Calculated properties

amorphous In-Ga-Zn oxide (In:Ga:Zn = 1:2:1), In atom (with a share of the trapped electrons; neighbours O at 2.13, 2.19, 2.23, 2.30 and 2.47 Å; nearest metal Zn at 2.66 Å; 2.08 Å from the defect) at an O vacancy (charge 0; the missing O was bonded to 2 In, 1 Ga and 1 Zn; nearest metals Zn at 1.7 Å, In at 2.1 Å, In at 2.1 Å, Ga at 2.5 Å and In at 3.3 Å); DFT (r2SCAN) (remark: a learned potential made the glass); gain of s electrons in the atom's sphere (relative to the same atom without the defect): 0.11
fluorine-terminated m-HfO2(-111) with a F surface density of 18.3 nm⁻², reaction Hf* + 4 F* + 2 Si(CH3)3(OCH3)(g) → Hf vacancy + HfF2(OCH3)2(g) + 2 SiF(CH3)3(g) at a top Hf atom (originally bonded to 6 F; already out on the surface, 6.3 Å from its lattice site), on a reconstructed surface, cell area 1.31 nm²; rev-vdW-DF2//r2SCAN+rVV10 (remark: r2SCAN+rVV10 missed its lab check on which materials etch; the surface has many rebuilt forms, and lower ones may exist; the surface is metastable, as it has a lower form); overall reaction energy per atom removed: 1.76 eV
dissociation of SiH2I2* into SiHI2* and H* on the Si-terminated Mo3Si(110) surface precovered with 8.9 Si atoms/nm², 1.35 nm² surface supercell; RPBE//rev-vdW-DF2 (remark: an adsorbed state may be short-lived; DFT didn't follow the whole path); reverse activation barrier from the separately adsorbed products: 1.01 eV
a-InGaZnO (In:Ga:Zn = 5:1:6), Zn atom (bonded to 4 O; 3.81 Å from the defect) at interstitial H (charge -1; as a hydroxyl; nearest metals In at 2.7 Å, Zn at 2.7 Å, Ga at 2.8 Å, Zn at 2.8 Å and Zn at 3.3 Å); LAK on r2SCAN geometries (remark: such values missed their lab check; a learned potential made the glass; it may ionize in a larger cell; metals trap two of the electrons, and in HSE06 such forms are almost never as stable as charge +1); quadrupole coupling C_Q of ⁶⁷Zn: 16.5 MHz
w-AlN, molybdenum dopant on an aluminum site, charge 0, spin 1/2, about Cs symmetry, nucleus: Al with 4 N at 1.87 to 1.91 Å, 3.3 Å from the atom with the most spin, mean of 2 alike; r2SCAN on HSE06 geometries (remark: the ground state is unsure); net spin on the atom (in its Voronoi cell): 0.002 electrons
a-SiO2 with 4.1 F atoms/nm², etch step (*O)SiF3 + HF(g) + NH3(g) → *OH + NH3(g) + SiF4(g) (HF breaking the last Si-O back bond, with NH3 as the proton's relay; once the site has reacted with 2 HF), initial d(Si-F) = 1.56, 1.57, 1.57 Å and d(Si-O) = 1.60 Å at the reacting Si, 1.60 Å bond broken, cell area 1.45 nm²; r2SCAN+rVV10 (remark: one patch of a glass that a learned potential made; one site of one small amorphous model; the surface is metastable, as it has a lower form); change in the cell's outward dipole (after the step, with any gaseous product gone, from the surface before the step): 0.17 e Å
W [Im-3m], ordered alloy with hafnium at a site fraction x = 1/16 on the tungsten sublattice, W15Hf (Pm-3m), neutral cell, [100] uniaxial tension with lateral and shear stresses relaxed; DFT (r2SCAN); strain energy (at 15% tensile strain): 299.3 meV/atom; strain energy (at 17.5% tensile strain): 371.1 meV/atom; strain energy (at 20% tensile strain): 439.8 meV/atom
amorphous indium zinc oxide with an atomic In:Zn ratio of 2:1, In atom (neighbours O at 2.09, 2.14, 2.15, 2.25 and 2.33 Å; nearest metal Zn at 3.09 Å; 2.21 Å from the defect) at an O vacancy with one H 3.1 Å away (charge 0; as H on metal; the missing O was bonded to 3 In and 1 Zn; the metals nearest to the vacant site are In at 1.8 Å, In at 2.2 Å, In at 2.2 Å, In at 3.4 Å and In at 3.5 Å); HSE06 on r2SCAN geometries (remark: not checked against measurements; a learned potential made the glass; the structure isn't a minimum in HSE06; this method's Ga and In couplings were 30 to 70% too small in two measured radicals; the isotropic part lacks core polarization; this form is never the stable one in HSE06); isotropic ¹¹⁵In hyperfine coupling: 200 MHz; principal ¹¹⁵In hyperfine value (smallest in size): 188 MHz; principal ¹¹⁵In hyperfine value (middle in size): 190 MHz; principal ¹¹⁵In hyperfine value (largest in size): 222 MHz
underdense amorphous InGaZnO4 of density 5.53 g/cm³, O atom (neighbours Ga at 1.83 Å (which has 4 O), In at 2.16 Å (5 O), In at 2.33 Å (6 O), In at 2.44 Å (5 O); 3.4 Å from the defect) at an O vacancy with one H 2.1 Å away (charge 0; as H on metal; the missing O was bonded to 2 In and 1 Zn; the metals nearest to the vacant site are In at 2.1 Å, In at 2.1 Å, Zn at 2.4 Å, Zn at 3.6 Å and Zn at 3.6 Å); HSE06 on r2SCAN geometries (remark: a learned potential made the glass; the structure isn't a minimum in HSE06; it may ionize in a larger cell; this form is never the stable one in HSE06); net s spin on the atom (in its PAW sphere): 0.005 electrons; net p spin on the atom (in its PAW sphere): 0.027 electrons
hexagonal Hf [P63/mmc], scandium substitutional; RPBE on r2SCAN geometries (remark: not checked against measurements); solution energy (against bulk Sc): -0.09 eV
the gas-phase abstraction ReF6 + CH3 → ReF5 + CH3F; transition-state theory with Eckart tunneling on ωB97M-V//ωB97X-D3(BJ) (remark: not checked against measurements; strong spin-orbit coupling is left out); log10 of the rate constant in cm³ molecule⁻¹ s⁻¹ (100 °C, high-pressure limit): -13.4; log10 of the rate constant in cm³ molecule⁻¹ s⁻¹ (200 °C, high-pressure limit): -13.1; log10 of the rate constant in cm³ molecule⁻¹ s⁻¹ (300 °C, high-pressure limit): -12.8; log10 of the rate constant in cm³ molecule⁻¹ s⁻¹ (400 °C, high-pressure limit): -12.6
zinc-blende InP [F-43m], N on P's site next to P on In's site, charge +1, spin 1/2, about C3v symmetry, nucleus: In with 4 P at 2.54 to 2.61 Å, 7.05 Å from the atom with the most spin, mean of 3 alike; hybrid DFT (HSE06) (remark: this charge is never the stable one; the isotropic part lacks core polarization); principal ¹¹⁵In hyperfine value (smallest in size): 13.7 MHz; principal ¹¹⁵In hyperfine value (middle in size): 14.0 MHz; principal ¹¹⁵In hyperfine value (largest in size): 18.7 MHz
H at an interstitial site in amorphous In-Si oxide (In:Si = 5:1 at. ratio); hybrid DFT (HSE06) (remark: a learned potential made the glass; not checked against measurements; the RPA puts such levels lower in energy); standard deviation over samples of the transition level (+1/-1, between each charge's most stable site, counting only the hydride at -1): 0.15 eV
bixbyite Y2O3, defect pair of a nitrogen dopant on an oxygen site and a silicon dopant on an yttrium site, charge +1, C1 symmetry, local vibrational mode: the highest of 5, shared by the defect's Si and N; DFT (r2SCAN); share of the mode's kinetic energy (on the defect's Si): 0.42; share of the mode's kinetic energy (on an O 1.69 Å from the defect's Si, the highest in share of 3 such): 0.18; share of the mode's kinetic energy (on an O 1.69 Å from the defect's Si, the 2nd highest in share of 3 such): 0.17; share of the mode's kinetic energy (on the defect's N): 0.09; share of the mode's kinetic energy (on an O 1.69 Å from the defect's Si, the 3rd highest in share of 3 such): 0.07; angle of the motion from a ⟨100⟩ direction (for the defect's Si): 6 degrees
IrCl(CO)3* dissociation to Ir(CO)3* and Cl* on the Al/Ir-terminated IrAl(110) surface at a preadsorbed C2H5 coverage of 3.9 nm⁻², 1.02 nm² surface supercell; rev-vdW-DF2 (remark: the saddle has no imaginary mode on a rigid slab); Ir-Cl distance in the transition state (breaking bond): 3.82 Å; net Bader charge on the adsorbate in the transition state: -1.35 e; zero-point correction to the forward barrier: -0.01 eV
rearranged form of bare monoclinic HfO2(001), then modified (added HCl: 0.9 per nm²), recoil ejection of Hf from the surface, kick along the outward normal to the Hf atom, which has 5 Hf-O and 1 Hf-Cl bonds to the surface and lies 1.97 Å below the highest atom, 1.06 nm² cell at 0 K, one trajectory after a recoil of 17.58 eV, the departing fragment being the kicked atoms with any ligands that hung on them, less any that have broken away; r2SCAN molecular dynamics (remark: may be off, as the trajectory didn't conserve energy well); magnetic moment within the departing fragment's atomic spheres (at 11.8 fs): 0.00 μB; magnetic moment within the departing fragment's atomic spheres (at 25.3 fs): 0.00 μB; magnetic moment within the departing fragment's atomic spheres (at 38.8 fs): 0.00 μB; magnetic moment within the departing fragment's atomic spheres (at 53.8 fs): 0.00 μB; magnetic moment within the departing fragment's atomic spheres (at 68.8 fs): 0.00 μB; magnetic moment within the departing fragment's atomic spheres (at 88.3 fs): 0.00 μB
aqueous species Ga(C8H4O4)(H2O)4⁺, octahedral, singlet, ligand bound by 2 carboxyl O; ligand, in any protonation state: phthalate; ωB97M-V/SMD//B3LYP-D4 with no outer waters; HOMO energy: -9.551 eV; LUMO energy (may be a diffuse state): 0.351 eV; continuum solvation energy: -518.7 kJ/mol; dipole moment (about the center of mass): 25.94 D
amorphous In-Ga-Zn oxide (In:Ga:Zn = 1:4:1), Ga atom (bonded to 6 O; 3.67 Å from the defect) at interstitial H (charge -1; as a hydroxyl; nearest metals Ga at 2.4 Å, In at 2.7 Å, Ga at 3.0 Å, Ga at 3.3 Å and Ga at 3.4 Å); DFT (r2SCAN) (remark: not checked against measurements; a learned potential made the glass; metals trap two of the electrons, and in HSE06 such forms are almost never as stable as charge +1; includes a lasting rearrangement of the glass; without the cell's charged background, about 0.2 eV higher per unit of positive charge; with the core hole its sign may differ); initial-state Ga 1s binding-energy shift (relative to its element's mean in the defect-free film): -0.15 eV; initial-state Ga 1s binding-energy shift (relative to the same atom without the defect): 0.02 eV
gaseous Nb((CH3)3CNH)(N(CH3)2)3(NH2NH); ωB97X-D3(BJ); dipole moment: 2.11 D
gaseous Si(NMe2)3(NEtMe), name: tris(dimethylamino)(ethylmethylamino)silane; binary-encounter-Bethe (BEB) theory on G0W0 levels//ωB97X-D3(BJ) (remark: this method missed its lab check); peak total electron-impact ionization cross section: 41.3 Å²
NbB2 [P6/mmm], K migration by the vacancy mechanism, on Nb's site, paired with a vacancy of Nb; PBEsol on r2SCAN geometries (remark: not checked against measurements; activation energies built on it missed their lab check); migration barrier (within the (001) plane): 6.41 eV; upper bound on the migration barrier (in all three dimensions): 8.72 eV; top of the highest hop in which the guest moves (above the lowest guest-vacancy pair): 3.31 eV
Al3O3N glass, one Kr atom, at one cell's bottleneck, in a ring of 5 Al, 2 N and 3 O atoms, centred 1.84 Å from the nearest atom of the undisturbed glass, closest contact Kr to N 2.47 Å; transition-state theory on r2SCAN+rVV10 (remark: not checked against measurements; a learned potential made the glass; bonds of the glass change; a lower path may be missing; uncertain by an order of magnitude or more; a real film may be far more permeable); log10 of the permeability in mol/(m s Pa) (that cell's, dilute gas, 25 °C): -131.7; log10 of the permeability in mol/(m s Pa) (that cell's, dilute gas, 200 °C): -88.4; log10 of the permeability in mol/(m s Pa) (that cell's, dilute gas, 400 °C): -66.4
H at an interstitial site in amorphous In-W oxide (In:W = 5:1 at. ratio); HSE06 (relaxed in HSE06) (remark: a learned potential made the glass; the activation energy is too high, to judge by measurements on In-Ga-Zn oxides); standard deviation over samples of the long-range migration barrier from the deepest site (charge +1): 0.24 eV
a-InGaZnO (In:Ga:Zn = 3:2:1), Zn atom (neighbours O at 1.83, 1.91 and 2.05 Å; nearest metal Ga at 3.13 Å; 2.4 Å from the defect) at an O vacancy (charge +2; the missing O was bonded to 2 In, 1 Ga and 1 Zn; nearest metals In at 2.3 Å, In at 2.3 Å, Ga at 2.3 Å, Zn at 2.4 Å and Ga at 3.6 Å); LAK ΔSCF on r2SCAN geometries (remark: not checked against measurements; a learned potential made the glass; includes a lasting rearrangement of the glass; without the cell's charged background, about 0.2 eV higher per unit of positive charge); core-level Zn 2p binding-energy shift (relative to its element's mean in the defect-free film): 1.38 eV
gas-phase oxidative addition Rh(EtCp) + PH3 → RhH(EtCp)(PH2); r2SCAN-D4//ωB97X-D3(BJ) (remark: the same calculation in ωB97M-V missed its lab check on activation energies); transition-state enthalpy at 298 K (relative to the separated reactants, triplet path, step 2 of 2): -169.1 kJ/mol
cubic NiAl(2 1 0) surface [Pm-3m], Al atom 0.42 Å below the topmost atom on the Ni-terminated face of a relaxed 15.4 Å thick (1×1) slab, opposite face Al-terminated, cleaved between planes 0.64 Å apart; DFT (r2SCAN) (remark: r2SCAN probably overstates the clean faces' magnetism); outward displacement from the bulk site: 0.06 Å; lateral displacement from the bulk site: 0.02 Å; Bader charge: 1.54 e; shortest Al-Ni distance: 2.425 Å
β-Si3N4(0001) surface with 6.0 NH2 and 6.0 NH groups per nm², C atom (in a molecule with no bond to the surface; bonded to 3 H and C; one of 2 alike) of intact adsorbed Hf(MeCp)2Me(OMe), areal coverage of 0.67 per square nanometer; PBEsol ΔSCF on r2SCAN+rVV10 geometries (remark: its lab check passed, but had no case like this); core-level C 1s binding energy (from the vacuum level of the adsorbate-free surface, calibrated to one measured line): 289.13 eV
clean Si(001)-2x1 with its in-plane lattice constant changed by +3.0%, reaction Ge (second layer) + Si (top layer) → Ge (top layer) + Si (second layer) (direct exchange between the top two layers; the two bonded atoms swap places directly, with no adatom or vacancy to help), surface cell area 2.51 nm²; HSE06-D3(BJ)//r2SCAN+rVV10 (remark: not checked against measurements; a bare dimer is flat rather than buckled in some state; a higher saddle may lie on the way; a structure isn't fully relaxed; its electronic state is in doubt; on this stretched face a flat dimer may be lower; other bonds change too); reverse barrier (largest rise from a minimum to a saddle): 2.10 eV
amorphous Ga2O3, O atom (neighbours Ga at 1.88 Å (which has 4 O), Ga at 1.91 Å (3 O), Ga at 1.95 Å (4 O); 2.7 Å from the defect) at an O vacancy holding one H (charge 0; as H on metal; the missing O was bonded to 3 Ga; nearest metals Ga at 1.9 Å, Ga at 2.1 Å, Ga at 2.1 Å, Ga at 3.1 Å and Ga at 3.6 Å); LAK on r2SCAN geometries (remark: a learned potential made the glass; this form is never the stable one in HSE06); net s spin on the atom (in its PAW sphere): 0.013 electrons; net p spin on the atom (in its PAW sphere): 0.042 electrons
thermal ALD of CuAl on Al/Cu-terminated η2-CuAl(001) (axes b < c < a) from Cu(hfac)(cod), then AlH3(N(CH3)3), doses: 10 Pa for 2 s then 100 Pa for 10 s, with 5 s purges, cod: 1,5-cyclooctadiene, hfac: hexafluoroacetylacetonate; a mean-field microkinetic model on optB88-vdW//rev-vdW-DF2 (worse than guessing on published processes) (remark: this model missed its lab check; the precursor already loosens a ligand as it lands; the model has no sink for the precursor's carbon, so any that stays limits growth; some by-products' volatility is assumed; saturation is unsure, as dense layers rebuild the surface; the cycles deposit an excess of the co-reactant's metal, with solid Al2O3 favoured; the co-reactant alone keeps depositing its own metal; not yet steady); net Al growth per cycle (300 °C): 1.9e+06 atoms/nm²; net Cu growth per cycle (300 °C): 0.018 atoms/nm²
NiSi2 [Fm-3m], Al on Ni's site; optB86b-vdW on r2SCAN geometries (remark: not checked against measurements); solution energy (against bulk Al and bulk Ni): 2.65 eV
hydroxylated hexagonal La2O3(0001) at a coverage of 10.0 OH per nm², band of the O-H stretch of OH bonded to three La (2 modes per cell) at the reacting site before the step O-H* + SiMe3(NMe2) → O-SiMe3* + HNMe2, 1.2 nm² supercell; rev-vdW-DF2 (remark: not checked against measurements; one of several forms of this termination); infrared intensity (per cell, field normal to the surface): 11 km/mol